Calculated properties

According to PET-OMat-S (machine-learned potential), Al2NiPd6 (space group Fmmm) has a Voigt–Reuss–Hill shear modulus of 52.67 GPa, a Hill-averaged Young's modulus of 142.2 GPa, a Poisson's ratio (Voigt–Reuss–Hill average) of 0.350, a longitudinal acoustic velocity (polycrystalline average) of 4.867 km s⁻¹, a transverse elastic wave velocity in the polycrystal of 2.335 km s⁻¹ and an elastic Debye temperature θ_D of 321.7 K. At the MACE-MPA-0 (machine-learned potential) level, SnZnCoRh (space group F-43m) shows a Voigt–Reuss–Hill shear modulus of 51.44 GPa, a Hill-averaged Young's modulus of 139.3 GPa, a C11 of 192.2 GPa, a C12 of 142.5 GPa, a C44 of 83.37 GPa and a Poisson's ratio (Voigt–Reuss–Hill average) of 0.354.